Crystal; Space group; Case; Functional; Remark; Result; experiment
Ba2CdZnO2S2; P3m1; (11-20) face, thickness t = 10.2 Å; HISS; -; calculated minimum direct energy gap 3.853 eV; -
MgCd2S2Se; Imm2; (100) face, thickness t = 6.2 Å; DFT-r2SCAN; -; calculated minimum direct energy gap 2.431 eV; -
AgZnGaSe3; Cm; -; DFT-HSE06; -; calculated minimum direct energy gap 1.096 eV; -
Na4AgI5; R-3m; -; DFT-HSE06; -; calculated minimum direct energy gap 3.711 eV; -
Ba5SnS6; C2/m; (010) face, thickness t = 19.9 Å; DFT-PBEsol; -; calculated minimum direct energy gap 1.765 eV; -
Mg2TaN3; C2/m; (010) face, thickness t = 4.6 Å; HISS+SOC; -; calculated minimum direct energy gap 0.836 eV; -
KTlCl4; I4_1/a; (001) face, thickness t = 11.3 Å; DFT-HSE06; -; calculated minimum direct energy gap 4.055 eV; -
PbVAsO6; P312; (11-20) surface, 5.0 Å film; r²SCAN+rVV10; -; calculated minimum direct energy gap 2.847 eV; -
SrPdF6; R-3m; -; HISS; -; calculated minimum direct energy gap 5.557 eV; -
SrAuP; Cmc2_1; (100) face, thickness t = 12.0 Å; HSE12s; -; calculated minimum direct energy gap 0.994 eV; -
Mg2AgAlS4; I-42m; -; DFT (LDA); -; calculated minimum direct energy gap 2.378 eV; -
MoReS4; Pm; nanosheet, 2-layer stack; HSE06+D3(BJ); -; "calculated minimum direct energy gap 1.186 eV; directionally averaged hole effective mass (harmonic mean) 0.847 m_e"; -
KScSe2; R3m; (11-20) surface, 9.8 Å film; DFT-HSE06; -; calculated minimum direct energy gap 2.438 eV; -
Rb4Au2O; C2/m; -; HISS+SOC; -; "calculated minimum direct energy gap 2.050 eV; directionally averaged hole effective mass (harmonic mean) 1.363 m_e"; -
Li4SrBi2; R-3m; (11-20) face, thickness t = 9.5 Å; DFT-HSE06; -; calculated minimum direct energy gap 1.200 eV; -
CsC2N5; C2/c; (001) face, thickness t = 15.0 Å; HSE12; -; calculated minimum direct energy gap 6.055 eV; -
LiC2HO2; P-1; (010) face, thickness t = 4.7 Å; vdW-DF-C09; -; calculated minimum direct energy gap 2.941 eV; -
InGaNAs; Cm; (010) face, thickness t = 3.7 Å; HSE12s; -; calculated minimum direct energy gap 2.351 eV; -
ZnGa4As4S; R3m; (11-20) face, thickness t = 4.0 Å; DFT-HSE06; -; calculated minimum direct energy gap 2.591 eV; -
In2GaAs3; Cmc2_1; -; r²SCAN+D3(BJ); -; calculated minimum direct energy gap 0.318 eV; -
ordered GaTe0.5S0.5; P6_3mc; nanosheet, 1L nanosheet; evGW0@r²SCAN; -; calculated minimum direct energy gap 2.701 eV; -
Li3YAs2; P-3m1; (11-20) face, thickness t = 12.6 Å; vdW-DF3-opt2; -; calculated minimum direct energy gap 1.102 eV; -
HfPt4S4Se6; Cm; nanosheet, 2-layer stack; HSE06+D3(BJ); -; calculated minimum direct energy gap 1.406 eV; -
CdHfF6; Fm-3m; -; DFT-r2SCAN; -; calculated minimum direct energy gap 7.022 eV; -
ytterbium disilicate; -; (110)-oriented film, ≈11-Å-thick layer; rMS-RPBEl; 4f levels left out; calculated minimum direct energy gap 4.533 eV; -
HfS2Br2; C2/m; sheet, 2 layers; HSE12; -; calculated minimum direct energy gap 3.044 eV; -
Cd2HgS2Se; Cmc2_1; (100) face, thickness t = 12.6 Å; DFT-PBEsol; -; calculated minimum direct energy gap 1.077 eV; -
LaZrSbO6; P312; -; r²SCAN+D3(BJ)-ATM; -; calculated minimum direct energy gap 3.994 eV; -
Cs2MgBr4; I4/mmm; (100) face, thickness t = 10.7 Å; DFT-HSE06; -; calculated minimum direct energy gap 4.896 eV; -
SbAsO3; P2_1/c; nanosheet, 1L nanosheet; HISS; -; calculated minimum direct energy gap 5.856 eV; -
magnesium orthogermanate; Pbam; (010) face, thickness t = 4.5 Å; DFT (LDA); -; calculated minimum direct energy gap 2.876 eV; Mg2GeO4 (spinel, Fd-3m): optical gap 5.1 eV (film, spectroscopic ellipsometry)
lead hexafluorozirconate; Cmme; -; DFT-HSE06; -; calculated minimum direct energy gap 6.492 eV; -